DFT results

1. Ge3MoSiTi (space group C2): PET-MAD-S 1.6 (machine-learned potential) volume 14.8 Å³/atom
2. Ag8ScZr (space group P4/m): HISS volume 18.1 Å³/atom